compound  space group  system  functional  remark  result
Fe3Zn  Pm-3m, No. 221  -  r2SCAN meta-GGA  -  average volume per atom 12.1 Å^3/atom
In6P3As2Sb  Pmm2, No. 25  -  PET-MAD-S 1.6 (machine-learned potential)  -  bulk modulus 58 GPa
SrHfV2O8  C2/m, No. 12  -  DFT (PBEsol)  -  static dielectric constant ε0 13.8
Sn2Si3Ge3  Pm, No. 6  -1% [001] uniaxial strain  GFN1-xTB (tight binding)  -  lowest ω_opt(Γ) (< 0 if imaginary) 30.34 cm^-1
Li2BaSe2  P-3m1, No. 164  -  PBEsol+D3(BJ)  -  ΔHf -1.57 eV/atom
NbTaV  Imma  +3% shear strain between [100] and [001]  r2SCAN meta-GGA  -  density of states within about 0.2 eV of the Fermi energy 1.247 states/eV per atom; E_strain 2.129 meV atom⁻¹; shear stress 1.343 GPa
Sc3Co2Ga  P4/mmm, No. 123  -  HSE03  -  net spin moment 0.24 μB/atom
ZrNbMoIr  F-43m, No. 216  -  MACE-MPA-0 (machine-learned potential)  without LO-TO splitting  top zone-centre optical mode 216 cm^-1
Pd4Ni  Fmmm, No. 69  -  AM05  -  density of states within about 0.4 eV of the Fermi energy 1.572 states/eV per atom; spin polarisation in the vicinity of the Fermi level -30.98 %; max. atomic spin moment ms 0.894 μB
HfSc2B6  P6/mmm, No. 191  -  DFT (PBEsol)  -  average volume per atom 9.8 Å^3/atom
TiZrGe  P4/nmm, No. 129  at the lattice parameters of TiVGe  r2SCAN meta-GGA  doubtful: the average over energy may be far from the value at the Fermi level itself, and can even change the other way  density of states within about 0.2 eV of the Fermi energy 0.532 states/eV per atom
MgPtIn  I4mm  -  r2SCAN meta-GGA  -  in-plane ρ0 × λ (⊥ c) 12.07 10⁻¹⁶ Ω m²; bulk resistivity × MFP, c direction 15.19 10⁻¹⁶ Ω m²
Mg2Y3Sc  P4/mmm, No. 123  +1.5% [100] uniaxial strain  r2SCAN meta-GGA  -  lowest ω_opt(Γ) (< 0 if imaginary) 78.17 cm^-1
Ga3Al3P2Bi4  P3m1, No. 156  -  optPBE-vdW  -  calculated band gap 0.00 eV
GaAl3AsSb3  Amm2, No. 38  -  HSE06 hybrid DFT  without LO-TO splitting  top zone-centre optical mode 355 cm^-1
InGa2NSb2  Cm  -  DFT (PBEsol)  -  ΘD (elastic) 252.1 K
ZrRuPdGa  F-43m, No. 216  -  r2SCAN-L  -  average volume per atom 16.1 Å^3/atom
Rb2Ra2S3  C2/m, No. 12  -  DFT (PBEsol)  -  average ε∞ 3.608; polarization-averaged long-wavelength refractive index 1.899
PbZn3Se3Te  Pmm2, No. 25  -  r2SCAN meta-GGA  -  lowest ω_opt(Γ) (< 0 if imaginary) 12.97 cm^-1
Ta2WO8  Cm, No. 8  at the lattice parameters of V2WO8  r2SCAN0  -  calculated band gap 4.42 eV
Ca3MgO  Pm-3m, No. 221  -  r2SCAN meta-GGA  -  ΔHf -1.24 eV/atom
ZrPt2S2Se4  P3m1, No. 156  -  rVV10  -  density of states within about 0.2 eV of the Fermi energy 0.142 states/eV per atom; Hill shear modulus 27.78 GPa; aggregate Young's modulus Y (VRH) 69.28 GPa; elastic stiffness constant C11 140.9 GPa; elastic stiffness constant C12 40.95 GPa; elastic stiffness constant C13 22.22 GPa
Y4GeO8  C2/m, No. 12  -  r2SCAN+rVV10  doubtful  directional harmonic mean hole mass ⟨1/mh*⟩⁻¹ 7.748 m₀
In2Se5  I4/m, No. 87  -  r2SCAN meta-GGA  -  electron effective mass 0.22 m₀